First-principles data

PBEsol run on malayaite (CaSnSiO₅) finished: electronic permittivity = 3.50